Simulation summary

[HSE06 hybrid DFT] an O vacancy with added 2 H near the interface of amorphous Al2O3 on β-Ga2O3(-201), 1.1 Å into the amorphous Al2O3 from interface 1 (remark: one site in one model; includes a wider rearrangement of the stack; not checked against measurements): binding energy (positive if bound) relative to 2 separate atoms of interstitial H 5.3 Å into the amorphous Al2O3 (Fermi level at the CBM of β-Ga2O3) = -0.27 eV